{"formula": "ferroelectric o-phase (Pca21) Hf0.5Zr0.5O2 (001) layer between two grounded O-terminated RuO2 (100) contacts", "case": "8 cation planes thick, ordered alloy, rutile RuO2 strained to fit the film, abrupt single-domain model, polarization counted from cubic fluorite, with 1/2 O removed and 1/2 F added for each outermost cation at its top interface, polarized toward the top interface", "xc": "PBEsol with a finer k-mesh on r2SCAN+rVV10 geometries", "remark": "the same calculation in HSE06 missed its lab check; an electrode reconstructed", "conduction-band offset from the electrode Fermi level (P away from the interface) [eV]": 3.11, "E_C − E_F at the interface that the polarisation points towards [eV]": 1.87, "φ_Bp at the interface where P points from the electrode into the film [eV]": 0.91, "Φ_p (P pointing toward the interface) [eV]": 2.16}
{"formula": "shorted capacitor of tetragonal (P42/nmc) ZrO2 (100) between O-ended RuO2(100) electrodes", "case": "8 cation planes thick, clamped to the polar phase's lattice, pseudocubic indices, fourfold axis in the plane along the polar phase's long axis, rutile RuO2 strained to fit the film, single domain", "xc": "r2SCAN+rVV10", "remark": "the same calculation in HSE06 missed its lab check; an electrode reconstructed; an interface reacted; sensitive to spin", "average electron Schottky barrier of the top and bottom interfaces [eV]": 2.70, "(Φ_p,top + Φ_p,bottom)/2 [eV]": 1.91}
{"formula": "ferroelectric o-phase (Pca21) Hf0.5Zr0.5O2 (001) layer between two grounded Ti-terminated TiN (111) contacts", "case": "8 cation planes thick, ordered alloy, rock-salt TiN strained to fit the film, single domain, polarization counted from cubic fluorite, with Sn in place of all the outermost cations at its top interface, polarized toward the top interface", "xc": "PBEsol with a finer k-mesh on r2SCAN+rVV10 geometries", "remark": "the same calculation in HSE06 missed its lab check; an interface reacted", "conduction-band offset from the electrode Fermi level (P away from the interface) [eV]": 0.83, "E_C − E_F at the interface that the polarisation points towards [eV]": 1.59, "φ_Bp at the interface where P points from the electrode into the film [eV]": 3.25, "Φ_p (P pointing toward the interface) [eV]": 2.49}
{"formula": "short-circuited RuAl(110)/Hf0.5Zr0.5O2(001)/RuAl(110) capacitor with a ferroelectric Pca2_1 film", "case": "8 cation planes thick, ordered alloy, CsCl-type RuAl strained to fit the film, abrupt single-domain model, polarization counted from cubic fluorite, with 1/2 O removed for each outermost cation at its top interface, polarized toward the top interface", "xc": "RPBE on r2SCAN+rVV10 geometries", "remark": "the same calculation in HSE06 missed its lab check", "conduction-band offset from the electrode Fermi level (P away from the interface) [eV]": 1.48, "E_C − E_F at the interface that the polarisation points towards [eV]": 1.46, "φ_Bp at the interface where P points from the electrode into the film [eV]": 2.69, "Φ_p (P pointing toward the interface) [eV]": 2.70}
{"formula": "orthorhombic (Pca2_1) ZrO2(001) ferroelectric capacitor with Mo(110) electrodes at zero bias", "case": "8 cation planes thick, bcc Mo strained to fit the film, abrupt single-domain model, polarization counted from cubic fluorite, with 1/2 O removed and 1/2 F added for each outermost cation at its top interface, polarized away from the top interface", "xc": "PBEsol on r2SCAN+rVV10 geometries", "remark": "the same calculation in HSE06 missed its lab check", "conduction-band offset from the electrode Fermi level (P away from the interface) [eV]": 1.17, "E_C − E_F at the interface that the polarisation points towards [eV]": 1.20, "φ_Bp at the interface where P points from the electrode into the film [eV]": 2.68, "Φ_p (P pointing toward the interface) [eV]": 2.65}
{"formula": "orthorhombic (Pca2_1) ZrO2(001) ferroelectric capacitor with Ti(0001) electrodes at zero bias", "case": "film thickness: 8 cation planes, electrodes: hcp Ti strained to the film, interfaces: abrupt, single domain, P reference: cubic fluorite", "xc": "TASK on r2SCAN+rVV10 geometries", "remark": "the same calculation in HSE06 missed its lab check; the film became distorted at an interface", "conduction-band offset from the electrode Fermi level (P away from the interface) [eV]": 0.93, "E_C − E_F at the interface that the polarisation points towards [eV]": 0.54}
{"formula": "shorted capacitor with a tetragonal PbTiO3 (001) ferroelectric layer (P4mm) on SrRuO3(001) and under SrVO3(001), each electrode SrO-terminated at the film", "case": "17 cation planes thick, ending in TiO2, cubic perovskite SrRuO3 and cubic perovskite SrVO3 strained to fit the film, abrupt single-domain model, polarized away from the top interface", "xc": "PBEsol on r2SCAN+rVV10 geometries", "remark": "the same calculation in HSE06 missed its lab check; carriers spilled into the film in r2SCAN+rVV10, so barriers and fields reflect a pinned band edge, not the interface", "conduction-band offset from the electrode Fermi level (P away from the interface) [eV]": 0.77, "E_C − E_F at the interface that the polarisation points towards [eV]": -0.29, "φ_Bp at the interface where P points from the electrode into the film [eV]": 0.84, "Φ_p (P pointing toward the interface) [eV]": 1.90}
{"formula": "a shorted capacitor of wurtzite Al0.86B0.14N (0001) between Ta-ended TaN(111) electrodes", "case": "8 cation planes thick, ordered alloy with zigzag chains of the rarer cation, rock-salt TaN strained to fit the film, single domain", "xc": "PBEsol on r2SCAN+rVV10 geometries", "remark": "the same calculation in HSE06 missed its lab check; an interface reacted", "conduction-band offset from the electrode Fermi level (P away from the interface) [eV]": 1.81, "E_C − E_F at the interface that the polarisation points towards [eV]": 1.90, "φ_Bp at the interface where P points from the electrode into the film [eV]": 2.61, "Φ_p (P pointing toward the interface) [eV]": 2.53}
{"formula": "orthorhombic (Pca2_1) Hf0.5Zr0.5O2(111) ferroelectric capacitor with Ru(0001) electrodes at zero bias", "case": "6 cation planes thick, ordered alloy, hcp Ru strained to fit the film, abrupt single-domain model, polarization counted from cubic fluorite, with Sn in place of all the outermost cations at its top interface, polarized toward the top interface", "xc": "LDA on r2SCAN+rVV10 geometries", "remark": "the same calculation in HSE06 missed its lab check", "conduction-band offset from the electrode Fermi level (P away from the interface) [eV]": 1.52, "E_C − E_F at the interface that the polarisation points towards [eV]": 1.87, "φ_Bp at the interface where P points from the electrode into the film [eV]": 2.47, "Φ_p (P pointing toward the interface) [eV]": 2.13}
{"formula": "wurtzite AlN(0001) thin-film capacitor with its top and bottom Pt(111) electrodes shorted together", "case": "8 cation planes thick, fcc Pt strained to fit the film, single domain, with 1/3 O added for each outermost cation at its top interface, polarized away from the top interface", "xc": "TASK on r2SCAN+rVV10 geometries", "remark": "the same calculation in HSE06 missed its lab check; an electrode reconstructed; an interface reacted", "conduction-band offset from the electrode Fermi level (P away from the interface) [eV]": 4.23, "E_C − E_F at the interface that the polarisation points towards [eV]": 4.38, "φ_Bp at the interface where P points from the electrode into the film [eV]": 1.78, "Φ_p (P pointing toward the interface) [eV]": 1.63}
{"formula": "wurtzite ZnO(0001) thin-film capacitor with its top and bottom Ag(111) electrodes shorted together", "case": "8-cation-layer film, fcc Ag electrodes strained to the film's lattice, monodomain, sharp interfaces", "xc": "PBEsol on r2SCAN+rVV10 geometries", "remark": "the same calculation in HSE06 missed its lab check; sensitive to the k-mesh; a band edge is near the Fermi level in r2SCAN+rVV10, so carriers may spill into the film", "conduction-band offset from the electrode Fermi level (P away from the interface) [eV]": -0.28, "E_C − E_F at the interface that the polarisation points towards [eV]": -0.56, "φ_Bp at the interface where P points from the electrode into the film [eV]": 0.99, "Φ_p (P pointing toward the interface) [eV]": 1.27}
{"formula": "a shorted capacitor of tetragonal (P4mm) BaTiO3 (001) on SrO-ended SrRuO3(001) and under Ir(001)", "case": "17 cation planes thick, ending in TiO2, cubic perovskite SrRuO3 and fcc Ir strained to fit the film, abrupt single-domain model, polarized away from the top interface", "xc": "LDA on r2SCAN+rVV10 geometries", "remark": "the same calculation in HSE06 missed its lab check; sensitive to spin; a band edge is near the Fermi level in r2SCAN+rVV10, so carriers may spill into the film", "conduction-band offset from the electrode Fermi level (P away from the interface) [eV]": 0.28, "E_C − E_F at the interface that the polarisation points towards [eV]": -0.04, "φ_Bp at the interface where P points from the electrode into the film [eV]": 1.49, "Φ_p (P pointing toward the interface) [eV]": 1.81}
{"formula": "ferroelectric o-phase (Pca21) ZrO2 (001) layer between two grounded Ti-terminated TiC (111) contacts", "case": "single-domain slab with 8 cation planes, rock-salt-structured TiC strained to match it, abrupt contacts, P = 0 for cubic fluorite", "xc": "r2SCAN+rVV10", "remark": "the same calculation in HSE06 missed its lab check; the film became distorted at an interface", "conduction-band offset from the electrode Fermi level (P away from the interface) [eV]": 0.53, "E_C − E_F at the interface that the polarisation points towards [eV]": 0.40, "φ_Bp at the interface where P points from the electrode into the film [eV]": 3.87, "Φ_p (P pointing toward the interface) [eV]": 4.00}
{"formula": "MFM capacitor of tetragonal (P4mm) KNbO3 (001) with its TiN(001) top and bottom electrodes shorted", "case": "16 cation planes thick, ending in NbO2 below and KO above, rock-salt TiN strained to fit the film, started as one domain, polarized away from the top interface", "xc": "HSE06 band edges on the r2SCAN+rVV10 line-up", "remark": "this method missed its lab check; the electrode is strained by up to 6.0%; sensitive to the k-mesh; carriers spilled into the film in r2SCAN+rVV10, so barriers and fields reflect a pinned band edge, not the interface", "conduction-band offset from the electrode Fermi level (P away from the interface) [eV]": -0.18, "E_C − E_F at the interface that the polarisation points towards [eV]": -0.09, "φ_Bp at the interface where P points from the electrode into the film [eV]": 3.09, "Φ_p (P pointing toward the interface) [eV]": 3.00}
{"formula": "MFM capacitor of tetragonal (P4mm) KNbO3 (001) with its VN(001) top and bottom electrodes shorted", "case": "17 cation planes thick, ending in KO, rock-salt VN strained to fit the film, started as one domain, polarity named as it started", "xc": "PBEsol on r2SCAN+rVV10 geometries", "remark": "the same calculation in HSE06 missed its lab check; the film split into two opposed domains, so its polarization and field are only means; carriers spilled into the film in r2SCAN+rVV10, so barriers and fields reflect a pinned band edge, not the interface; rough, as the potential in the film isn't linear", "conduction-band offset from the electrode Fermi level (P away from the interface) [eV]": -0.55, "E_C − E_F at the interface that the polarisation points towards [eV]": -0.57, "φ_Bp at the interface where P points from the electrode into the film [eV]": 2.05, "Φ_p (P pointing toward the interface) [eV]": 2.07}
{"formula": "ferroelectric o-phase (Pca21) ZrO2 (001) layer between two grounded Ti-terminated TiN (111) contacts", "case": "8 cation planes thick, rock-salt TiN strained to fit the film, abrupt single-domain model, polarization counted from cubic fluorite, with 1 O added for each outermost cation at its top interface, polarized toward the top interface", "xc": "r2SCAN+rVV10", "remark": "the same calculation in HSE06 missed its lab check", "conduction-band offset from the electrode Fermi level (P away from the interface) [eV]": 0.97, "E_C − E_F at the interface that the polarisation points towards [eV]": 1.17, "φ_Bp at the interface where P points from the electrode into the film [eV]": 3.49, "Φ_p (P pointing toward the interface) [eV]": 3.29}
{"formula": "a shorted capacitor of tetragonal (P4mm) BaTiO3 (001) on SrO-ended SrRuO3(001) and under TiN(001)", "case": "17 cation planes thick, ending in TiO2, cubic perovskite SrRuO3 and rock-salt TiN strained to fit the film, abrupt single-domain model, polarized away from the top interface", "xc": "PBEsol on r2SCAN+rVV10 geometries", "remark": "the same calculation in HSE06 missed its lab check; the top electrode is strained by up to 6.1%; sensitive to the k-mesh; sensitive to spin; a band edge is near the Fermi level in r2SCAN+rVV10, so carriers may spill into the film; electrons in the film probably pin an interface's barrier", "conduction-band offset from the electrode Fermi level (P away from the interface) [eV]": 0.01, "E_C − E_F at the interface that the polarisation points towards [eV]": -0.02, "φ_Bp at the interface where P points from the electrode into the film [eV]": 1.82, "Φ_p (P pointing toward the interface) [eV]": 1.85}
{"formula": "a shorted capacitor of wurtzite Al0.67Sc0.33N (0001) between Au(001) electrodes", "case": "8 cation planes thick, ordered alloy with zigzag chains of the rarer cation, fcc Au strained to fit the film, abrupt single-domain model", "xc": "PBEsol with a finer k-mesh on r2SCAN+rVV10 geometries", "remark": "the same calculation in HSE06 missed its lab check", "conduction-band offset from the electrode Fermi level (P away from the interface) [eV]": 1.73, "E_C − E_F at the interface that the polarisation points towards [eV]": 1.19, "φ_Bp at the interface where P points from the electrode into the film [eV]": 0.87, "Φ_p (P pointing toward the interface) [eV]": 1.42}
{"formula": "short-circuited capacitor of monoclinic P21/c HfO2 (001) between O-terminated IrO2(100) electrodes", "case": "8 cation planes thick, clamped to the polar phase's lattice, twofold axis a along the polar phase's long axis, rutile IrO2 strained to fit the film, abrupt single-domain model", "xc": "PBEsol on r2SCAN+rVV10 geometries", "remark": "the same calculation in HSE06 missed its lab check; the electrode is strained by up to 5.1%; an electrode reconstructed", "average electron Schottky barrier of the top and bottom interfaces [eV]": 2.25, "(Φ_p,top + Φ_p,bottom)/2 [eV]": 1.79}
{"formula": "tetragonal BaTiO3(001) thin film (space group P4mm) with platinum (001) top and bottom electrodes shorted together", "case": "t_FE = 17 cation layers, BaO-terminated, film strain ε_xx = ε_yy = -3%, FCC Pt strained to the FE lattice, sharp interfaces, single domain", "xc": "PBEsol on r2SCAN+rVV10 geometries", "remark": "the same calculation in HSE06 missed its lab check", "conduction-band offset from the electrode Fermi level (P away from the interface) [eV]": 0.36, "E_C − E_F at the interface that the polarisation points towards [eV]": 0.65, "φ_Bp at the interface where P points from the electrode into the film [eV]": 1.53, "Φ_p (P pointing toward the interface) [eV]": 1.24}